DFT results

## Ta Σ3(112) with two C
PBE results
boundary energy: -0.421 J/m²
segregation energy: -0.562 eV per solute
embrittling potency: -0.526 eV per solute
segregation energy of the least bound solute: -0.692 eV

## InSe, doped with 10^15.2 cm⁻³ Cd, grown at 650 °C with anion share 1
r2SCAN results
log10 of the holes per cm³: 15.01
acceptor level: 0.0587 eV
log10 of the compensating charge per cm³: 14.76
supersaturation: -0.452 eV

## tetragonal Au₂Be intermetallic (I4/mcm, tetragonal)
PBE results
net magnetic moment: 0.00 μB per atom

## tetragonal calcium fluoroberyllate (I4₁/amd, tetragonal)
r2SCAN+rVV10 results
net magnetic moment: 0.00 μB per atom